Within PET-OMat-S (machine-learned potential), Hf_Ti (q = 0) (site 1 of 2) in ordered Hf0.25Ti0.75O2 [P-4m2, #115] (48-atom cell, from the pure elements) is found to have a formation energy of -1.44 eV.

A (11-20) slab of PbSnSeTe [R3m, #160] (8.7 Å film) was studied in DFT-PBEsol, where its ionization potential equals 4.61 eV.

IrRuO4 [Cmmm, #65] was studied in optB88-vdW, where its D(E) averaged from about 0.4 eV below to about 0.4 eV above EF equals 0.505 states/eV per atom and its enthalpy of mixing ΔH_mix from the P42/mnm end members RuO2 and IrO2 equals -13.76 meV/atom.

Within DFT-r2SCAN, Hf substituting for Nb (site 1 of 4) in TaNb2N3 [Cm] (1 in 12) is found to have a substitution energy of -0.25 eV.

The (100) surface of MgSc2Ga2 [P4/mbm] (3.6 Å film) was studied in r2SCAN+rVV10, where its D(E) averaged from about 0.2 eV below to about 0.2 eV above EF equals 1.157 states/eV per atom.

Within DFT-PBE, a (100) slab of RbLiS [P4/nmm, #129] (10.9 Å film) is found to have a computed lowest direct band-gap energy E_dir of 2.525 eV.

Si5C3Ge2 [Cm, #8] was studied in DFT-r2SCAN, where its unit cell dimension a equals 11.49 Å, its unit cell dimension b equals 3.324 Å, its c lattice constant equals 8.367 Å, its D_calc equals 3.855 g/cc, its mean nearest-neighbour distance equals 2.000 Å and its β angle of the conventional unit cell equals 119.8 °.

A vanadium-on-Ti substitution (site 1 of 3) in ordered Zr0.25Ti0.75O2 [Pm, #6] (1 in 6) was studied in DFT-PBE, where its M_tot per cell equals 1 Bohr magnetons and its maximum local spin moment equals 0.970 Bohr magnetons.

Cd substituting for Pd (next to 2 Ag, 4 Au and 6 Pd) in Pd2AuAg [P2/m] (1 in 16) was studied in DFT-PBE, where its D(E) averaged from about 0.4 eV below to about 0.4 eV above EF equals 0.478 states/eV per atom.

Ni2InSb [Pmn2_1, #31] was studied in DFT-PBE, where its unit cell dimension a equals 3.798 Å, its unit cell dimension b equals 6.034 Å, its c lattice constant equals 5.988 Å, its D_calc equals 8.565 g/cc, its mean nearest-neighbour distance equals 2.564 Å and its min. internuclear distance equals 2.496 Å.

A neutral O vacancy (site 1 of 3) in CaSO4 [Pmn21] (24-atom cell) was studied in DFT-PBEsol, where its average outward relaxation of the first-neighbor shell around the defect equals -0.187 Å and its largest displacement magnitude among host-lattice atoms equals 0.310 Å.

Within DFT-PBEsol, GaInO3 [R3c] is found to have an E_form of -1.78 eV atom⁻¹.

Within DFT-PBEsol, the (010) surface of WSiGe [Pmmn] (4.0 Å film) is found to have a work function of 4.55 eV.

Within MACE-MPA-0 (machine-learned potential), YLuAl2O6 [R32, #155] is found to have a largest normal-mode wavenumber at the simulation cell's Brillouin-zone center of 753.7 1/cm.

Within HSE06@PBE, a 2D sheet of ordered Sn0.5Ge0.5Se [P2_1/m, #11] (1 layer) is found to have an ionization potential of 5.02 eV.

ZrWN2 [P-6] was studied in DFT-PBEsol, where its V/N equals 11.7 Å³/atom.